First-principles data

PET-OMAD-S (machine-learned potential) run on MgRh4Ge6 (space group I-42m) finished: wavenumber of the lowest-lying optical phonon at the Brillouin zone centre (negative if imaginary) = 84.09 cm-1
DFT (PBEsol) run on SrAu2Cu (space group R-3m, #166) finished: wavenumber of the lowest-lying optical phonon at the Brillouin zone centre (negative if imaginary) = 72.43 cm-1
DFT (r2SCAN) run on TaNb2VN4 (space group P3m1, #156) finished: wavenumber of the lowest-lying optical phonon at the Brillouin zone centre (negative if imaginary) = 119.8 cm-1
MACE-MPA-0 (machine-learned potential) run on SrCuCo2F8 (space group Cmmm, #65) finished: wavenumber of the lowest-lying optical phonon at the Brillouin zone centre (negative if imaginary) = 53.29 cm-1
DFT (PBEsol) run on Ti3MoRh (space group Cmcm, #63) finished: wavenumber of the lowest-lying optical phonon at the Brillouin zone centre (negative if imaginary) = 112.3 cm-1
DFT (PBEsol) run on Ca3Mg2In2 (space group Immm, #71) finished: wavenumber of the lowest-lying optical phonon at the Brillouin zone centre (negative if imaginary) = 39.69 cm-1
PET-OMat-S (machine-learned potential) run on Nb6C5N (space group P-31m, #162) finished: wavenumber of the lowest-lying optical phonon at the Brillouin zone centre (negative if imaginary) = 159.2 cm-1
PET-OMAD-S (machine-learned potential) run on Pt4AgZn5 (space group P4/mmm) finished: wavenumber of the lowest-lying optical phonon at the Brillouin zone centre (negative if imaginary) = 37.01 cm-1